CeAu₄Zn₂ (I4/mmm), (1 0 0) surface, 10.4 Å thin film; DFT-PBEsol; surface energy per unit area 1.42 J m⁻²
Mg2ZnO3 (P-3m1); BLYP; calculated largest Eg near the Fermi energy 3.393 eV; calculated E_gap (HOMO-LUMO) 3.393 eV
MnCo2 (Cmcm), (010) surface, 6.3 Å film; mBEEF (remark: doubtful); workfunction 4.65 eV
MgLa₃O (Pm-3m), neutral missing La atom (v_La), 40-site supercell, all Δμ = 0 relative to the elemental phases; rev-vdW-DF2 (remark: doubtful: it includes the strain energy of another functional's geometry); formation energy 1.78 eV